Ni(PF3)4 adsorbed on Ni/Si-terminated NiSi(111) precovered with 5.2 Cl per nm², 1.54 nm² cell
functional: rev-vdW-DF2
remark: the search may have missed a lower arrangement of the layer
Ni-P bond length within the adsorbate: 2.10 Å
F-P bond length within the adsorbate: 1.58 Å

Ni(PF$_3$)$_4$(ads) on (Al,Ni)-terminated NiAl(110) with H preadsorbed at 11.0 nm⁻², A = 1.64 nm²
functional: rev-vdW-DF2
Ni-P bond length within the adsorbate: 2.10 Å
F-P bond length within the adsorbate: 1.58 Å